DFT results

According to r²SCAN, the Au-Ag-Sn compound Au3AgSn2 (space group Cmcm) has a lattice parameter along the a axis of 12.25 Å, a cell length b of 7.534 Å, a unit cell dimension c of 5.713 Å, a density of 11.79 g/cc, a nearest-neighbor distance averaged over all atoms of 2.808 Å and a smallest interatomic separation of 2.803 Å.
At the r²SCAN level, the Mg-La-Sn compound MgLaSn2 (space group I-42m) shows a lattice parameter along the a axis of 8.369 Å and a unit cell dimension c of 12.55 Å.
According to GGA-PBEsol, a film, in (101) orientation, of Sr3Co2O4Cl2 (approximately 8 Å thick) has a lattice parameter along the a axis of 3.863 Å, a cell length b of 22.84 Å, a nearest-neighbor distance averaged over all atoms of 2.244 Å and an out-of-plane distance between the outermost atoms of 7.225 Å.
According to r²SCAN, Pb substituting for In (site 1 of 3) in In3Ga4AlSb8 (space group Pm) (1 in 6) has a lattice parameter along the a axis of 7.772 Å, a cell length b of 4.472 Å, a unit cell dimension c of 14.81 Å, an average bond length at the dopant site (4 nearest neighbors) of 2.917 Å and a relative variation of the volume per atom of 1.446 %.